Simulation summary

MgBiO3 [R-3], (11-20) surface, 5.6 Å film by r2SCAN meta-GGA -> electron affinity χ 4.94 eV
InGa4AsSb4 [Imm2], (100) surface, 4.3 Å film by r2SCAN meta-GGA -> electron affinity χ 3.77 eV
RuMgO4, slab cut parallel to the (001) plane, thickness: approx. 10 Å, indexing: ordered cell, substitution: Se for outermost O by HSE06 hybrid DFT (remark: doubtful) -> electron affinity χ 5.38 eV
Pb2BaF5I (100) surface [#129], 12.0-Å-thick slab by r2SCAN meta-GGA -> electron affinity χ 3.21 eV
ZrZn2F8 (001) surface [#12], 12.8-Å-thick slab by SCAN+rVV10 -> electron affinity χ 3.39 eV
SnMnTl2Cl6 (11-20) surface [#148], 14.8-Å-thick slab by HSE12 (remark: not the ground state) -> electron affinity χ 2.89 eV
GaTlSe2 (100) surface [#140], 8.0-Å-thick slab by DFT-LDA -> electron affinity χ 5.27 eV
HCdOF [Pmn21], (010) surface, 11.0 Å film by vdW-DF3-opt2 -> electron affinity χ 5.08 eV